Computed values

Task: estimate the GGA-PBEsol result for Mn8FeCoGa2 in P-1, triclinic (remark: doubtful).
Answer: mean interatomic distance between cobalt and its 12 nearest neighbouring atoms 2.483 Å

Q: What does r2SCAN meta-GGA give for Hf3FeCo2Pt6 in C2/m, monoclinic?
A: The mean interatomic distance between cobalt and its 12 nearest neighbouring atoms is 2.778 Å and the mean interatomic distance between iron and its 12 nearest neighbouring atoms is 2.787 Å.